## ZnS0.4375Se0.5625/Al0.25Ga0.75As on GaAs(110)
HSE06 + spin-orbit coupling results
remark: this method failed a lab check: barrier for electrons
barrier height for electrons going from ZnS₀.₄₃₇₅Se₀.₅₆₂₅ to Al₀.₂₅Ga₀.₇₅As: 0.186 eV

## In₀.₈₁₂₅Ga₀.₁₈₇₅As/In₀.₅₆₂₅Al₀.₄₃₇₅As heterojunction, (001) orientation, at the in-plane lattice constant of InP
HSE06 + spin-orbit coupling results
barrier height for electrons going from In₀.₈₁₂₅Ga₀.₁₈₇₅As to In₀.₅₆₂₅Al₀.₄₃₇₅As: 0.558 eV
barrier height for holes going from In₀.₈₁₂₅Ga₀.₁₈₇₅As to In₀.₅₆₂₅Al₀.₄₃₇₅As: 0.313 eV
computed bandgap of In₀.₈₁₂₅Ga₀.₁₈₇₅As: 0.421 eV
computed bandgap of In₀.₅₆₂₅Al₀.₄₃₇₅As: 1.293 eV